DFT results

Experiment gives Pb0.5Sr0.5TiO3 (alloy) an optical gap of 3.55 eV (film). Within LAK, hexagonal PbSrTi2O6 (space group P-6m2, hexagonal) is found to have a calculated band-gap energy of 2.2 eV.
Within PBEsol, layered LiTiS2 (space group P-3m1, trigonal) is found to have a DOS near E_F (about ±0.2 eV) of 0.486 states/eV per atom and a Fermi-surface average of v_F of 3.906 10⁵ m/s.
Within LDA, InAl2As3 (space group I-4m2) is found to have a calculated direct band gap of 1.170 eV.
tetragonal SrNb2O6 (space group P4/mmm, tetragonal) (under biaxial strain of +2.25% in the (001) plane, other dimensions fixed) was studied in r2SCAN (remark: doubtful), where its m_e* equals 0.44 mₑ.